## amorphous In-Ga-Zn-O (In:Ga:Zn = 10:1:1), O atom (bonded to 3 In; 3.37 Å from the defect) at an O vacancy holding one H (charge -1; as H on metal; the missing O was bonded to 2 In and 1 Ga; nearest metals In at 1.6 Å, In at 2.1 Å, Ga at 2.4 Å, Zn at 3.6 Å and In at 3.9 Å)
HSE06 on r2SCAN geometries results
remark: such values missed their lab check; a learned potential made the glass; it may ionize in a larger cell; metals trap two of the electrons, and in HSE06 such forms are almost never as stable as charge +1
¹⁷O quadrupolar coupling constant C_Q: 5.58 MHz

## amorphous gallium-zinc oxide (1:1 Ga:Zn), O atom (bonded to 1 Ga and 3 Zn; 3.63 Å from the defect) at interstitial H (charge -1; as H on metal; nearest metals Zn at 1.7 Å, Ga at 1.8 Å, Zn at 2.6 Å, Ga at 2.7 Å and Zn at 2.7 Å)
LAK on r2SCAN geometries results
remark: such values missed their lab check; a learned potential made the glass; usually not the lowest form at this charge
¹⁷O quadrupolar coupling constant C_Q: -3.55 MHz

## amorphous indium-gallium oxide (1:2 In:Ga), O atom (of a hydroxyl; neighbours In at 2.14 Å (which has 5 O), In at 2.30 Å (5 O), Ga at 2.34 Å (6 O); H at 0.998 Å; 1.0 Å from the defect) at interstitial H (charge -1; as a hydroxyl; nearest metals In at 2.5 Å, In at 2.5 Å, In at 2.5 Å, Ga at 2.9 Å and Ga at 3.1 Å)
r²SCAN results
remark: such values missed their lab check; a learned potential made the glass; metals trap two of the electrons, and in HSE06 such forms are almost never as stable as charge +1; includes a lasting rearrangement of the glass; the sign means little, as η is near 1
¹⁷O quadrupolar coupling constant C_Q: 4.18 MHz
EFG asymmetry parameter η: 0.77

## amorphous gallium-zinc oxide (1:2 Ga:Zn), O atom (bonded to 3 Zn; 3.69 Å from the defect) at interstitial H (charge -1; as a hydroxyl; nearest metals Zn at 2.5 Å, Ga at 2.5 Å, Zn at 2.6 Å, Zn at 2.7 Å and Zn at 3.0 Å)
HSE06 on r2SCAN geometries results
remark: such values missed their lab check; a learned potential made the glass; metals trap two of the electrons, and in HSE06 such forms are almost never as stable as charge +1; includes a lasting rearrangement of the glass
¹⁷O quadrupolar coupling constant C_Q: 5.26 MHz

## amorphous In-Ga oxide (In:Ga = 1:5), O atom (bonded to 3 Ga; 2.09 Å from the defect) at interstitial H (charge -1; as a hydroxyl; nearest metals Ga at 2.3 Å, Ga at 2.7 Å, Ga at 2.7 Å, Ga at 2.7 Å and In at 2.8 Å)
LAK on r2SCAN geometries results
remark: such values missed their lab check; a learned potential made the glass; metals trap two of the electrons, and in HSE06 such forms are almost never as stable as charge +1; includes a lasting rearrangement of the glass
¹⁷O quadrupolar coupling constant C_Q: 4.70 MHz

## amorphous indium-gallium oxide (2:1 In:Ga), O atom (bonded to 3 In and 1 Ga; 3.39 Å from the defect) at an O vacancy (charge +2; the missing O was bonded to 4 In; nearest metals In at 2.1 Å, In at 2.2 Å, In at 2.4 Å, In at 2.7 Å and In at 3.2 Å)
LAK on r2SCAN geometries results
remark: such values missed their lab check; a learned potential made the glass
¹⁷O quadrupolar coupling constant C_Q: 1.00 MHz

## amorphous In-Ga-Zn-O (In:Ga:Zn = 1:2:1), O atom (bonded to 2 Ga and 1 Zn at 1.86 to 2.02 Å), undefected host, quenched structure no. 7
LAK on r2SCAN geometries results
remark: such values missed their lab check; a learned potential made the glass; the sign means little, as η is near 1
¹⁷O quadrupolar coupling constant C_Q: 3.33 MHz

## amorphous indium-gallium oxide (3:1 In:Ga), O atom (bonded to 4 In; 2.27 Å from the defect) at an O vacancy (charge +2; the missing O was bonded to 3 In and 1 Ga; nearest metals In at 1.9 Å, In at 2.2 Å, Ga at 2.4 Å, In at 2.6 Å and In at 3.3 Å)
HSE06 on r2SCAN geometries results
remark: such values missed their lab check; a learned potential made the glass
¹⁷O quadrupolar coupling constant C_Q: 4.66 MHz